DFT results

## CaFe3O5 [Cmcm]
r2SCAN+U results
shear modulus: 80 GPa
Young's modulus: 208 GPa

## Ba2SrUO6 [P2_1/c]
r2SCANh results
formation energy: -3.4 eV/atom
observed: Ba2SrUO6 (perovskite type): formation enthalpy = -3257.3 kJ/mol (298.15 K, solution calorimetry)

## MgAl2Te4 [I-4]
AMSET without the carriers' screening of phonons (r2SCAN's bands fitted to HSE06's, with spin-orbit coupling) results
share of polar phonons in the pure crystal's scattering of electrons at 300 K: 93 %
ratio of the best axis's peak power factor with electrons at 300 K by AMSET to the worst axis's at that doping: 1.1
peak power factor with electrons at 300 K by AMSET along the best axis: 14.3 μW/(cm K²)
conductivity with 10¹⁹ electrons per cm³ at 300 K by AMSET: 79 S/cm
mobility with 10¹⁹ electrons per cm³ at 300 K by AMSET: 50 cm²/(V s)

## RuSi2 [Cmce]
HSE06 hybrid DFT results
lattice thermal conductivity along a at 300 K by the Boltzmann equation in HSE06: 23.77 W/(m K)
lattice thermal conductivity along b at 300 K by the Boltzmann equation in HSE06: 22.07 W/(m K)
lattice thermal conductivity along c at 300 K by the Boltzmann equation in HSE06: 20.95 W/(m K)
free path beyond which half of the heat is carried at 300 K by the Boltzmann equation in HSE06: 71.7 nm
mean lattice thermal conductivity with one isotope of each element at 300 K by the Boltzmann equation in HSE06: 23.48 W/(m K)
share of the heat-carrying phonons' scattering that is by four-phonon collisions at 300 K by the Boltzmann equation in HSE06: 1.5 %